First-principles data

According to r2SCAN, Co2NiRhAl4 (R-3m) has a slope of ln(magnetic moment) vs. ln(volume) of 1.54 and a B of 176 GPa.